| compound | case | method | remark | result |
|---|---|---|---|---|
| one Sr atom on free-standing graphene with a trivacancy | where it lands | r2SCAN+rVV10 | this method missed its lab check | atom–sheet distance, measured from the sheet's mid-plane 1.75 Å |
| one Y atom on defect-free freestanding single-layer 1T-PtS2 | at the first-order saddle point of the penetration path | r2SCAN+rVV10 | - | atom–sheet distance, measured from the sheet's mid-plane 1.29 Å; Bader charge on the Y atom 1.94 e; atomic moment of yttrium by Hirshfeld analysis 0.02 μB; total spin magnetic moment 1 μB; shortest Y–S interatomic distance 2.64 Å; shortest Y–Pt interatomic distance 2.65 Å |
| free-standing defect-free graphene with one Pt adatom, at 6% biaxial tensile strain | at the first-order saddle point of the penetration path | r2SCAN+rVV10 | - | atom–sheet distance, measured from the sheet's mid-plane 1.18 Å; Bader charge on the Pt atom 0.36 e; atomic moment of platinum by Hirshfeld analysis 0.00 μB; total spin magnetic moment 0 μB; shortest Pt–C interatomic distance 1.94 Å; ΔE_def(sheet) 7.11 eV |
| one Fe atom on defect-free freestanding single-layer 1T-HfSe2 | in its adsorbed configuration | r2SCAN+rVV10 | this method missed its lab check | atom–sheet distance, measured from the sheet's mid-plane 1.97 Å |
| one Ni atom on defect-free freestanding single-layer 1T-PtSe2 | in its adsorbed configuration | r2SCAN+rVV10 | this method missed its lab check | atom–sheet distance, measured from the sheet's mid-plane 1.30 Å |
| one Al atom on free-standing monolayer 1H-MoS2 with a 21.8° tilt boundary of pentagons and heptagons, with Mo-Mo bonds | where it lands | r2SCAN+rVV10 | this method missed its lab check | atom–sheet distance, measured from the sheet's mid-plane 2.01 Å |
| one Al atom on defect-free freestanding single-layer 1T-HfS2 | at the first-order saddle point of the penetration path | r2SCAN+rVV10 | - | atom–sheet distance, measured from the sheet's mid-plane 0.00 Å; Bader charge on the Al atom 2.29 e; shortest Al–S interatomic distance 2.19 Å; shortest Al–Hf interatomic distance 2.55 Å; ΔE_def(sheet) 6.85 eV |
| Cr/1H-WSe2 free-standing monolayer with one Se2 double vacancy, both Se atoms of a column removed (one Cr atom) | in its adsorbed configuration | r2SCAN+rVV10 | this method missed its lab check | atom–sheet distance, measured from the sheet's mid-plane 2.18 Å |
| one Zr atom on defect-free freestanding single-layer 1T-SnS2 | at the lowest-energy site | r2SCAN+rVV10 | - | atom–sheet distance, measured from the sheet's mid-plane 0.40 Å; Bader charge on the Zr atom 2.12 e; shortest Zr–S interatomic distance 2.45 Å |
| isolated Ni atom on free-standing monolayer h-BN with a four-atom hole (one N and its 3 neighbours) passivated by one H on each of its 6 rim atoms | at the first-order saddle point of the penetration path | r2SCAN+rVV10 | - | atom–sheet distance, measured from the sheet's mid-plane 1.50 Å; Bader charge on the Ni atom 0.08 e; atomic moment of nickel by Hirshfeld analysis 1.65 μB; total spin magnetic moment 2 μB; shortest Ni–H interatomic distance 1.76 Å; shortest Ni–N interatomic distance 1.92 Å |
| one Ir atom on unsupported monolayer h-BN with a four-atom pore (one N and its three neighbours missing) | in its adsorbed configuration | r2SCAN+rVV10 | this method missed its lab check | atom–sheet distance, measured from the sheet's mid-plane 0.00 Å |
| free-standing h-BN monolayer with one B vacancy and one Se atom on its surface | in the landing configuration | r2SCAN+rVV10 | - | distance along the surface normal from the sheet mid-plane 1.29 Å; Se Bader charge 1.12 e; magnetic moment in the PAW sphere of Se 0.32 μB; shortest distance between the guest Se and the N atoms of the sheet 1.82 Å; displacement of the most displaced sheet atom 0.98 Å; net magnetic moment 1 μB |
| isolated Zr atom on unsupported graphene with a tetravacancy centred on one C site, its three neighbours also missing | in its adsorbed configuration | r2SCAN+rVV10 | this method missed its lab check | atom–sheet distance, measured from the sheet's mid-plane 0.26 Å |
| single Sr atom on freestanding pristine monolayer GaS | in its adsorbed configuration | r2SCAN+rVV10 | this method missed its lab check | atom–sheet distance, measured from the sheet's mid-plane 4.16 Å |
| single Ru atom on unsupported graphene with a 5-7-7-5 Stone-Wales defect | in its adsorbed configuration | r2SCAN+rVV10 | this method missed its lab check | atom–sheet distance, measured from the sheet's mid-plane 1.17 Å |
| Pd single atom on pristine 1H-phase WSe2 monolayer, free-standing | at the first-order saddle point of the penetration path | r2SCAN+rVV10 | - | atom–sheet distance, measured from the sheet's mid-plane 0.81 Å; Bader charge on the Pd atom -0.19 e; atomic moment of palladium by Hirshfeld analysis 0.04 μB; total spin magnetic moment 0 μB; shortest Pd–Se interatomic distance 2.35 Å; shortest Pd–W interatomic distance 2.50 Å |